Simulation summary

Ca<sub>4</sub>NiHf<sub>3</sub>O<sub>12</sub> (P-1) by r2SCAN+U → net magnetic moment 0.00 μB per atom
LiMnPd<sub>14</sub>S<sub>16</sub> (Cm) by r2SCAN meta-GGA → net magnetic moment 0.00 μB per atom
Y<sub>2</sub>CuScO<sub>6</sub> (P-1) by r2SCAN meta-GGA → net magnetic moment 0.00 μB per atom
Cd<sub>2</sub>TiO<sub>4</sub> (Pnma) by r2SCAN meta-GGA → net magnetic moment 0.00 μB per atom